Calculated properties

Formula; Symmetry; Case; Method; Remark; Result
gaseous MoCl5(NiPr2)⁺; -; doublet, rearranged, cation of: pentachloro(diisopropylamido)molybdenum; ωB97X-D3(BJ); the ion is at best metastable; "d_min(Mo–Cl) 2.193 Å; molybdenum–nitrogen distance 2.228 Å"
alpha-quartz SiO2; P3221; Ge on Si's site next to a vacancy of O, net spin 0 μB at charge +2 and 1 μB at charge +1; DFT-HSE06; "one charge is never the lowest (negative U); an unsure charge correction; the carrier changes its orbital on the way; one vibration describes it poorly; such barriers missed their lab check, and real ones can be far lower"; "classical hole trapping barrier from configuration-coordinate potential energy curves, defect charge +1 before capture 0.01 eV; ΔE_b for h⁺ capture (Marcus), initial charge state +1 0.01 eV"
Zr3Al; No. 221; complex of an oxygen interstitial defect and a vacant zirconium site; RPBE; not checked against measurements; "relative formation energy of O (most stable site = 0) under extreme Zr-rich conditions, at which a native defect forms at no energy cost 1.66 eV; relative formation energy of O (most stable site = 0) under extreme Al-rich conditions, at which a native defect forms at no energy cost 1.27 eV; relative formation energy of O (most stable site = 0) at chemical potentials midway between the two limits 1.47 eV"
surface reaction RuO4_ad → RuO3_ad + O_ad on Al-terminated RuAl(100) in the presence of 16.7 coadsorbed H per nm²; -; supercell area of 1.07 nm²; rev-vdW-DF2; "this method missed its lab check on clean surfaces' barriers; the saddle has no imaginary mode on a rigid slab; the surface itself rearranges; the layer rearranges into a higher form than its reference, and a lower one may exist"; "transition-state energy referenced to the vapor-phase reactant -6.40 eV; ΔE_a,app (covered − clean), with gas-phase reference states 0.73 eV"
zinc-blende ZnS(110) with one H2S per top-layer Zn, one third dissociated into SH and H; -; etch step *Zn + *SH + HF(g) + HF(g) → *Zn-F + HF(g) + H2S(g) (HF turning SH into H2S, with a second HF as the proton's relay), 1.22 nm² supercell; rev-vdW-DF2//r2SCAN+rVV10; "not checked against measurements; other bonds change too; the reference surface relaxed to a lower form"; reaction energy from the separated reactants to the separated products 0.89 eV
ZrN; No. 225; substitutional Cu on the Zr site at the coherent (111) twin boundary with the mirror plane on the cation layer; DFT-r2SCAN; "not checked against measurements; the reference site may not be converged; a lower structure may be missing"; "segregation energy at the site closest to the fault plane (negative = bound) 0.766 eV; E_seg at the most stable site near the fault, negative for binding 0.075 eV; Δγ per 1% of sites (dilute random solution estimate) 15.1 mJ/m²"
[Ge(C6H4NO2)(OH)3(H2O)] in water; -; "distorted octahedral, singlet, ligand bound by 1 carboxyl O and 1 ring N; ligand, in any protonation state: picolinate"; B3LYP-D4/C-PCM with no outer waters; -; "bond distance between the germanium centre and the carboxyl O donor atom 1.953 Å; Ge-N(ring) coordination bond length 2.053 Å; shortest Ge–OH bond length 1.822 Å; longest Ge–O(hydroxide) bond length 1.827 Å; Ge–O distance to the aqua ligand 2.307 Å"
the reactant complex of the gas-phase protolysis Hf(OH)2F2 + H2O → Hf(OH)3F + HF; -; singlet; PBE0-D3(BJ)//ωB97X-D3(BJ); not checked against measurements; relative enthalpy at 298 K (vs. separated reactants) -57.3 kJ mol⁻¹
Si0.5Ge0.5(100)-(2×1), with one Cl on each dimer atom; -; "C atom (bonded to 3 H and N; C-N 1.45 Å; one of 6 alike) of intact adsorbed Hf(NMe2)4, coverage 0.82 per nm²"; PBEsol ΔSCF on r2SCAN+rVV10 geometries; "its lab check passed, but had no case like this; one random arrangement of the alloy; at best metastable, as a reacted form is lower"; binding energy E_b of the carbon 1s level with respect to the vacuum level of the surface without adsorbates (calibrated to one measured line) 290.98 eV
breakdown of CH3OH* into CH3* and OH* on an Rh(111) surface carrying a preadsorbed F layer of 11.9 atoms per nm²; -; supercell area of 1.01 nm²; r2SCAN+rVV10//rev-vdW-DF2; "the same calculation in rev-vdW-DF2 missed its lab check on clean surfaces' barriers; the slab's lower magnetic state isn't used"; "activation energy from the adsorbed reactant 3.10 eV; E_TS − E(separately adsorbed products) 1.86 eV; transition-state energy referenced to the vapor-phase reactant 1.47 eV; ΔE_a,app (covered − clean), with gas-phase reference states 0.37 eV"
bismuth grain-boundary diffusion along the CSL Σ5 (210)[001] symmetric tilt boundary in face-centred cubic copper; -; -; DFT-PBEsol; "the same calculation in r2SCAN missed its lab check; may depend on the cell's width"; "bismuth interstitial or interstitialcy migration barrier in the [001] direction 1.34 eV; bismuth interstitial or interstitialcy migration barrier in the [1-20] direction 1.34 eV"
an extra Ag atom in amorphous Zn2SiO4; -; charge +1, Fermi level at mid-gap, mean over cells' lowest sites; DD-PBE0 on r2SCAN geometries; "not checked against measurements; a learned potential made the glass; the glass settled further in some cells"; solution energy relative to a free silver atom -2.37 eV